* Y2O3 (110)/MgO (100) heterostructure: r²SCAN+rVV10 with HSE06 band edges hole barrier from Y2O3 into MgO -0.06 eV, electron barrier from MgO into Y2O3 -1.07 eV
* RbYS2 (10-11)/ScAlN2 (010) [wurtzite (10-10)] heterostructure: r²SCAN+rVV10 with HSE06 band edges hole barrier from RbYS2 into ScAlN2 -0.58 eV, electron barrier from ScAlN2 into RbYS2 -1.57 eV
* AlInP2 (112) [zincblende (110)]/InGaP2 (112) [zincblende (110)] heterostructure, coincidence cell 2: r²SCAN+rVV10 with HSE06 band edges (remark: not checked against measurements) hole barrier from AlInP2 into InGaP2 -0.28 eV, electron barrier from InGaP2 into AlInP2 0.12 eV
* Cmcm Ta3N5(110) on P63mc AlN(11-20): r²SCAN+rVV10 with HSE06 band edges hole barrier from Ta3N5 into AlN 0.47 eV, electron barrier from AlN into Ta3N5 -2.94 eV